Q: What does DFT-PBE give for lanthanum cobaltite (space group Imma)?
A: The electronic DOS in a window of about ±0.2 eV centered on the Fermi energy is 0.787 states/eV per atom, the spin polarization ratio near the Fermi energy is -69.76 % and the largest atomic spin magnetic moment is 1.152 μ_B.

Task: estimate the r2SCAN+rVV10 result for VMoSe₄ (space group P6̄m2) (constrained to the NbMoSe₄ lattice).
Answer: electronic DOS in a window of about ±0.2 eV centered on the Fermi energy 0.097 states/eV per atom, spin polarization ratio near the Fermi energy 1.07 % and largest atomic spin magnetic moment 1.149 μ_B

Task: estimate the DFT-r2SCAN result for FeNbS₂Se₂ (space group P6̄m2).
Answer: electronic DOS in a window of about ±0.2 eV centered on the Fermi energy 0.619 states/eV per atom, spin polarization ratio near the Fermi energy 3.48 % and largest atomic spin magnetic moment 2.468 μ_B

Task: estimate the DFT-PBE result for Bi2RuAlO6 (space group P4/mmm).
Answer: electronic DOS in a window of about ±0.2 eV centered on the Fermi energy 0.317 states/eV per atom, spin polarization ratio near the Fermi energy -17.27 % and largest atomic spin magnetic moment 0.738 μ_B

Q: What does DFT-PBE give for Mn₃CoNi₄ (space group Cmmm) (remark: doubtful)?
A: The electronic DOS in a window of about ±0.2 eV centered on the Fermi energy is 0.866 states/eV per atom and the spin polarization ratio near the Fermi energy is -33.77 %.

Q: What does DFT-PBE give for FeNiCdZn (space group Pmm2) (+2.4% biaxial strain in the (001) plane, other dimensions held)?
A: The electronic DOS in a window of about ±0.2 eV centered on the Fermi energy is 0.683 states/eV per atom, the Fermi velocity averaged over the Fermi surface is 3.161 10⁵ m/s, the spin polarization ratio near the Fermi energy is -53.97 %, the largest atomic spin magnetic moment is 2.751 μ_B and the average in-plane stress (σxx + σyy)/2 (tensile > 0) is 5.295 GPa.

Q: What does PW91 give for CaZn2Cu3 (space group Cmmm) (+3% uniaxial strain along [100]) (remark: doubtful: the k-mesh, or the interpolation on it, may be too coarse)?
A: The electronic DOS in a window of about ±0.2 eV centered on the Fermi energy is 0.436 states/eV per atom.

Task: estimate the DFT-PBE result for Pt₃NiGeSi₃ (space group Pm) (at 4 gigapascals).
Answer: electronic DOS in a window of about ±0.2 eV centered on the Fermi energy 0.266 states/eV per atom

Task: estimate the rVV10 result for AuAlO₂ (space group P4/mmm) (remark: doubtful: the average over energy may be far from the value at the Fermi level itself, and can even change the other way).
Answer: electronic DOS in a window of about ±0.2 eV centered on the Fermi energy 0.436 states/eV per atom

Q: What does rev-vdW-DF2 give for HfTiGeSi₃ (space group C2)?
A: The electronic DOS in a window of about ±0.2 eV centered on the Fermi energy is 0.346 states/eV per atom.

Task: estimate the DFT-PBE result for Ta₆Mo (space group C2/m) (uniaxial strain ε = +3% along [010]).
Answer: electronic DOS in a window of about ±0.2 eV centered on the Fermi energy 1.102 states/eV per atom

Task: estimate the PBE+D4 result for Ga₂NP (space group P3m1).
Answer: electronic DOS in a window of about ±0.2 eV centered on the Fermi energy 0.080 states/eV per atom

Q: What does DFT-r2SCAN give for Cu₄Al₃ (space group C2/m) ((001)-plane biaxial strain: +2%)?
A: The electronic DOS in a window of about ±0.2 eV centered on the Fermi energy is 0.240 states/eV per atom, the E(ε) − E(0) is 1.883 meV per atom and the average in-plane stress (σxx + σyy)/2 (tensile > 0) is 0.764 GPa.

Task: estimate the revPBE result for FeMoPPb (space group Pm).
Answer: electronic DOS in a window of about ±0.2 eV centered on the Fermi energy 0.533 states/eV per atom, spin polarization ratio near the Fermi energy -30.70 % and largest atomic spin magnetic moment 1.137 μ_B

Task: estimate the LAK result for Sn2CGe (space group P-4m2).
Answer: electronic DOS in a window of about ±0.2 eV centered on the Fermi energy 0.093 states/eV per atom

Q: What does DFT-r2SCAN give for TaWReP₃ (space group Cm)?
A: The electronic DOS in a window of about ±0.2 eV centered on the Fermi energy is 0.375 states/eV per atom.

Q: What does DFT-PBE give for PdNi₃Si₄ (space group Pm) (uniaxial strain ε = -1% along [001])?
A: The electronic DOS in a window of about ±0.2 eV centered on the Fermi energy is 0.278 states/eV per atom.

Q: What does LAK give for PtPdNi₂Si₄ (space group Pm) (ε_biax = +2% in the (010) plane, all other strains zero)?
A: The electronic DOS in a window of about ±0.2 eV centered on the Fermi energy is 0.316 states/eV per atom.

Task: estimate the DFT-PBEsol result for NbBSi₂ (space group R3m) (constrained to the NbBGe₂ lattice).
Answer: electronic DOS in a window of about ±0.2 eV centered on the Fermi energy 0.375 states/eV per atom and Fermi velocity averaged over the Fermi surface 5.640 10⁵ m/s

Q: What does DFT (LDA) give for CuSn₃O₄ (space group P4mm) ((001)-plane biaxial strain: +1%)?
A: The electronic DOS in a window of about ±0.2 eV centered on the Fermi energy is 0.226 states/eV per atom.

Q: What does rev-vdW-DF2 give for VFe₂Co (space group P4/mmm) (uniaxial strain ε = -1.5% along [100]) (remark: doubtful)?
A: The electronic DOS in a window of about ±0.2 eV centered on the Fermi energy is 1.035 states/eV per atom, the Fermi velocity averaged over the Fermi surface is 2.173 10⁵ m/s, the spin polarization ratio near the Fermi energy is -65.68 % and the largest atomic spin magnetic moment is 1.691 μ_B.

Task: estimate the DFT-PBE result for Sr₂SnRuO₆ (space group I4/m) (remark: doubtful).
Answer: electronic DOS in a window of about ±0.2 eV centered on the Fermi energy 0.422 states/eV per atom

Q: What does DFT-PBE give for Ti4CdSnC2 (space group P-6m2)?
A: The electronic DOS in a window of about ±0.2 eV centered on the Fermi energy is 0.391 states/eV per atom.

Task: estimate the DFT (LDA) result for Sn₃C₂Ge (space group P3m1).
Answer: electronic DOS in a window of about ±0.2 eV centered on the Fermi energy 0.198 states/eV per atom